DFT results

Task: estimate the r2SCAN result for a TiZrN(010) slab (Pmmn, #59) (10.3 Å film).
Answer: density of states within about 0.2 eV of the Fermi level 0.703 states/eV per atom

Task: estimate the PBEsol result for Nb₄HfC₃ (P6₃/mmc, #194).
Answer: density of states within about 0.4 eV of the Fermi level 0.569 states/eV per atom

Q: What does WC give for AlMgCo₂ (I4/mmm, #139)?
A: The density of states within about 0.4 eV of the Fermi level is 1.093 states/eV per atom.

Task: estimate the DD-r²SCANH result for TlNa₃I₄ (Cmmm, #65).
Answer: calculated widest gap near the Fermi level 4.838 eV and calculated gap between filled and empty levels 4.838 eV

Q: What does r2SCAN give for a F substitutional on O (3-fold site) in ZnBaO₂ (Pnma, #62) (1 in 16)?
A: The lattice constant a is 6.092 Å, the lattice constant b is 3.514 Å, the lattice constant c is 12.43 Å, the mean distance from the doped site to its 3 nearest neighbours is 2.421 Å and the change in volume per atom is 1.949 %.

Task: estimate the HSE12s result for a NiRh₄Ir₄(110) slab (I4/mmm, #139) (11.3 Å film).
Answer: density of states within about 0.2 eV of the Fermi level 0.786 states/eV per atom

Q: What does HSE06 give for a thin (010)-oriented layer of Zn₂ZrSc (about 14 Å thick ({110} on the underlying cubic axes), with Li for the outermost Sc)?
A: The work function is 4.01 eV.

Q: What does PET-MAD-S 1.6 (machine-learned potential) give for an ordered Cd₀.₂Zn₀.₈Se₀.₈Te₀.₂(11-20) slab (R3m, #160) (4.1 Å film)?
A: The surface energy is 0.28 J/m².

Task: estimate the r2SCAN result for a Na substitutional on Si (site 2 of 2) in Pd₂Si (P31m, #157) (1 in 9).
Answer: lattice constant a 6.570 Å, lattice constant c 3.480 Å, mean distance from the doped site to its 9 nearest neighbours 2.803 Å and change in volume per atom 2.378 %

Task: estimate the HSE06 result for Zn₂PCl (I-42d, #122).
Answer: formation energy -0.63 eV per atom

Task: estimate the r2SCAN result for Ga₂CuInO₄ (P-1, #2).
Answer: density of states within about 0.4 eV of the Fermi level 0.098 states/eV per atom

Q: What does PBEsol give for a neutral missing Fe atom (site 1 of 3) in Fe₃RuSr₄O₁₂ (P4/mmm, #123) (40-atom cell, from the pure elements) (remark: doubtful: the cells may be in different spin or electronic states, so their differences needn't come from the stated change)?
A: The formation energy is 4.31 eV.

Q: What does r2SCAN give for a Hf substitutional on Sc in Al₃Cu₂Sc (P6/mmm, #191) (16.7% Hf)?
A: The density of states within about 0.4 eV of the Fermi level is 0.299 states/eV per atom.

Q: What does PBEsol give for ordered Mg₀.₂Cd₀.₆Hg₀.₂Te (Cm, #8)?
A: The volume is 34.1 Å³ per atom.

Task: estimate the r²SCAN+SOC result for a SnPtSc(11-20) slab (P6₃mc, #186) (9.0 Å film).
Answer: work function 4.37 eV

Task: estimate the r²SCAN+D3(BJ)-ATM result for Ge₂Si₇C (Imm2, #44).
Answer: calculated gap between filled and empty levels 0.110 eV